formula, system, functional, remark, result
amorphous SiO2 with 4.1 OH per nm², "reaction Ru(tmm)(CO)3 → Ru(tmm)(CO)2* + CO (Ru(tmm)(CO)3 = tricarbonyl(trimethylenemethane)ruthenium) at a full inhibitor layer of phenylphosphonic acid (bound by PhPO3H2 + OH* → PC6H6O3* + H2O; 3.4 per nm²), less one molecule per cell,, 1.45 nm² cell, gas at 10 Pa", transition-state theory on optB88-vdW//r2SCAN+rVV10, "not checked against measurements; a higher saddle may lie on the way; an upper limit; assumes that the by-product leaves freely; from a constrained structure, not a true saddle; one patch of a glass that a learned potential made; the constraint may raise the top; the final products' energy is unknown; the slab has a lower form; with estimated vibrations", "log10 of the net rate per site in s⁻¹, ignoring competing reactions (150 °C) -29.3; log10 of the net rate per site in s⁻¹, ignoring competing reactions (250 °C) -24.0; log10 of the net rate per site in s⁻¹, ignoring competing reactions (350 °C) -20.4"
bare TiN(100), "reaction 2 C2H5S* → C4H10S* + S* at a full inhibitor layer of ethanethiol (bound by EtSH → C2H5S* + ½ H2; 5.0 per nm²), 1.78 nm² cell", transition-state theory on optB88-vdW//r2SCAN+rVV10, "r2SCAN+rVV10 missed its lab check on layers' densities and losses; other bonds change too; the loss may only thin the layer; the product can fall back, so it assumes a further step that takes 1 s; the products may lie far above their lowest places; with estimated vibrations", "log10 of the net rate per site in s⁻¹, ignoring competing reactions (150 °C) -2.8; log10 of the net rate per site in s⁻¹, ignoring competing reactions (250 °C) -1.0; log10 of the net rate per site in s⁻¹, ignoring competing reactions (350 °C) -0.9; log10 of the net rate per site in s⁻¹, ignoring competing reactions (450 °C) -0.8"